Computed values

HSE06 on r2SCAN+rVV10 geometries gives an isolated slab with 6 metal-atom layers built from bulk P42/nmc HfO₂ in the (110) orientation (indexed on a 3.6 × 3.6 × 5.2 Å cell, with 2 × (O added as a peroxide) on each face per 26 Å² cell) (remark: not checked against measurements; the k-mesh can miss a band edge) an ionisation energy I (mean of top and bottom faces) of 8.07 eV, an electron affinity E_vac − EC (avg. of both sides) of 3.15 eV and a calculated band gap (counting any surface states) of 4.93 eV. r2SCAN on HSE06 geometries gives C on Si's site in β-Si3N4 [P63/m] (charge -3, spin 1/2, about C1 symmetry, nucleus: N with 1 C at 1.45 Å and 2 Si at 1.74 Å, 1.45 Å from the atom with the most spin) (remark: this charge is never the stable one) a CQ(¹⁴N) of -3.06 MHz and a Voronoi spin population of the atom of 0.071 electrons. ωB97M-V/SMD//B3LYP-D4 with no outer waters predicts that aqueous [CoCl2(OH)(H2O)3] (octahedral, singlet) (remark: a closed shell was kept, though an open one is lower) has a lowest Co–Cl Wiberg bond index of 0.53, a highest Wiberg bond index (WBI) between Co and Cl of 0.54, a Wiberg index for the cobalt–hydroxide bond of 0.59, a lowest Co–H2O bond order (Wiberg) of 0.23 and a largest Co–water Wiberg bond order of 0.26. HSE06-D3(BJ) on r2SCAN+rVV10 geometries predicts that a single S atom on a freestanding h-BN monolayer with one N vacancy (the relaxed defect's two sides differ, and one is called the upper) (remark: barely checked against measurements) has an E_ads at the preferred site (vs. isolated atom, > 0 if bound) of 6.18 eV and an energy relative to an adatom on the pristine sheet (at its deepest site) of -5.40 eV. HSE06-D3(BJ)//r2SCAN+rVV10 predicts that the reaction O-AlMe(OiPr)* + NH2 → O-Al(OiPr)(CH2)* + NH3 (hydrogen abstraction by a radical; following O-H* + AlMe2(OiPr) → O-AlMe(OiPr)* + CH4; the grafted Al is bonded to one O and one OH of the surface) on α-cristobalite SiO₂(101) slab with 4.9 single Si–OH groups per square nanometer of surface (1.63 nm² cell) (remark: not checked against measurements; a lower path may exist; depends by tenths of an eV on whether the radical is hydrogen-bonded; depends on whether the radical takes a hydrogen bond) has an energy barrier relative to the adsorbed reactants of 0.28 eV, a transition-state energy relative to the separated reactants of 0.19 eV, an E(TS) − E(adsorbed products) of 1.22 eV and a largest energy rise from any state to any later state along the reaction coordinate, including product desorption of 0.69 eV. PBEsol on HSE06 geometries gives the model's only O atom bonded to two In, one Ga and one Zn in the amorphous InGaZn4O7 in a stack of a-Al₂O₃/a-InGaZn₄O₇ stack (remark: atoms' shifts narrowly missed their lab check; one small model of the interface) an initial-state O 1s chemical shift referenced to the mean peak position inside the amorphous InGaZn₄O₇ layer of 0.02 eV. HSE06 on r2SCAN geometries predicts that an O atom (bonded to 2 In and 1 Ga; 3.21 Å from the defect) at interstitial H (charge +1; as a hydroxyl; nearest metals In at 2.7 Å, In at 2.8 Å, Zn at 2.9 Å, In at 3.2 Å and In at 3.6 Å) in a-InGaZnO₄ at a low density of 4.75 g/cm³ (remark: such values missed their lab check; a learned potential made the glass; includes a lasting rearrangement of the glass) has a NQCC C_Q for ¹⁷O of 4.25 MHz. HSE06 on r2SCAN geometries gives an In atom (neighbours O at 2.08, 2.13, 2.14, 2.18 and 2.20 Å; H at 2.09 Å; nearest metal Ga at 2.91 Å; 2.09 Å from the defect) at an O vacancy holding two H (charge +1; as H2; the missing O was bonded to 2 In, 1 Ga and 1 Zn; nearest metals Zn at 2.3 Å, In at 2.3 Å, In at 2.5 Å, Ga at 2.5 Å and In at 3.3 Å) in a-In–Ga–Zn–O with cation ratio In:Ga:Zn = 1:2:1 (remark: not checked against measurements; a learned potential made the glass; this method's Ga and In couplings were 30 to 70% too small in two measured radicals; the isotropic part lacks core polarization; this form is never the stable one in HSE06) an a_iso(¹¹⁵In) of 421 MHz, a ¹¹⁵In A-tensor principal value (smallest by absolute value) of 388 MHz, a ¹¹⁵In hyperfine interaction along the principal axis of second-strongest coupling of 389 MHz and a ¹¹⁵In HFCC (largest-magnitude principal component) of 487 MHz. HSE06-D3//r2SCAN+rVV10 predicts that EtSH adsorbed on hydroxylated wurtzite ZnO(10-10), with 3.0 terminal OH, 3.0 bridging OH and 3.0 H2O per nm² (coverage 0.75 per nm², intact) (remark: not checked against measurements; at best metastable, as a reacted form is lower in r2SCAN+rVV10) has an Ead (negative values indicate attraction to the surface) of -0.51 eV. B3LYP-D4/C-PCM predicts that the first intermediate in the aqueous cleavage of the Si-N bond of Si(OH)3-NHCH3 (a cluster model of SiCN) by water (3 further explicit waters, in pure water, associative path; at this point: adduct) has an internuclear distance of the scissile Si–N bond to the leaving group of 1.939 Å. r2SCAN+rVV10 predicts that an O atom (in ClMoO2; bonded to Mo, and to 3 Mo of the surface; one of 2 alike) of reacted MoO2Cl2 (split into ClMo (on Mo), 2 × O (on Mo) and Cl (on Mo)) on pristine molybdenum (110) substrate (coverage 0.89 per nm²) (remark: other products may be lower) has an O–Mo bond length of 2.21 Å, a distance from O to the nearest surface Mo atom of 2.08 Å, a maximum O–Mo bond distance to the substrate of 2.13 Å and a z − z(top heavy atom of the adsorbate-free surface) of 1.4 Å. BEEF-vdW on rescaled rev-vdW-DF2 geometries gives hafnium incorporated substitutionally at one site in the highest atomic plane of the stepped iridium (211) surface (remark: the same calculation in rev-vdW-DF2 missed its lab check on pure metals) a substitutional energy of Hf at the Ir site (μ_Hf and μ_Ir from the pure solids) of -2.67 eV and an energy of segregation from the corresponding site 4.6 Å deep to this site (negative if favorable) of -0.44 eV.